Within r2SCAN+rVV10, InGaS3 (Cmc21) is found to have a dν/dP of the highest-wavenumber mode of 5.8 cm-1/GPa, a Gruneisen parameter of the highest phonon mode of 0.50, a smallest Gruneisen parameter of phonon modes at 50 cm-1 and above of 0.0 and an elastic bulk modulus of 34 GPa.